Simulation summary

## gaseous SnEt3Cl⁻, doublet, anion of: chlorotriethyltin
ωB97X-D3(BJ) results
highest Hirshfeld spin population on one ethyl ligand: 0.20
net Hirshfeld spin population at the Cl site: 0.16

## gaseous SnEt3Cl⁺, doublet, cation of: chlorotriethyltin
ωB97X-D3(BJ) results
highest Hirshfeld spin population on one ethyl ligand: 0.71
net Hirshfeld spin population at the Cl site: 0.04